Computed values

| Crystal | Space group | System | Method | Remark | Energy of formation [eV] |
|---|---|---|---|---|---|
| LaBrI2 | P21/m | neutral La vacancy, 32-atom cell, from the pure elements | SevenNet-0+D3(BJ) (machine-learned potential) | - | 6.18 |
| Y2Ni3AlSi4 | P-4m2 | neutral Al interstitial, 30-atom cell, from the pure elements | N12 | doubtful: it includes the strain energy of another functional's geometry | 2.73 |
| monoclinic SrTi2O5 | C2 | neutral vacant Ti site (site 3 of 3), 48-atom cell, chemical potentials of the pure elements | BEEF-vdW | doubtful: it includes the strain energy of another functional's geometry | 14.19 |
| trigonal LaCrP2O8 | P-3 | neutral vacant O site (3-fold site), 36-atom cell, chemical potentials of the pure elements | optB88-vdW | doubtful: it includes the strain energy of another functional's geometry | 4.23 |
| monoclinic ordered Sn0.25Ge0.25Si0.5O2 | P2/m | neutral vacant O site (next to 2 Si), 48-atom cell, chemical potentials of the pure elements | r²SCAN+rVV10 | - | 4.59 |
| TaNiSi | P-62m | neutral Ni vacancy, 27-atom cell, from the pure elements | SevenNet-l3i5 (machine-learned potential) | - | 1.51 |
| tetragonal Ir3Pt | P4/mmm | neutral vacant Pt site, 48-atom cell, Ir-rich growth conditions | r2SCAN meta-GGA | - | 1.40 |
| tetragonal PtPd12Sn3 | P4/mmm | neutral vacant Pd site (site 1 of 5), 32-atom cell, chemical potentials of the pure elements | DFT (PBEsol) | - | 1.47 |
| tetragonal ordered Mg0.75Zn0.25Pt | I4/mmm | neutral vacant Zn site, 32-atom cell, chemical potentials of the pure elements | HSE06 hybrid DFT | doubtful: it includes the strain energy of another functional's geometry | 2.16 |
| MgYSn2 | I-42m | neutral Sn vacancy (10-fold site), 32-atom cell, from the pure elements | r2SCAN meta-GGA | - | 2.25 |
| monoclinic CoAlSi | P21/m | neutral Co-on-Si antisite, 36-atom cell, chemical potentials of the pure elements | PET-OMat-S (machine-learned potential) | - | 1.08 |
| hexagonal Sc4GeC2Bi | P-6m2 | neutral vacant Sc site (site 2 of 2), 32-atom cell, chemical potentials of the pure elements | PET-OMAD-S (machine-learned potential) | - | 5.20 |